Computed values

Task: estimate the HSE06 on r2SCAN geometries result for a Zn atom (bonded to 4 O at 1.91 to 2.11 Å) in amorphous InGaZnO$_{4}$ cooled from the melt at 270 K/ps (pristine structure from quench run 5) (remark: such values missed their lab check; a learned potential made the glass).
Answer: ⁶⁷Zn quadrupole coupling C_Q (eQV_zz/h) 24.6 MHz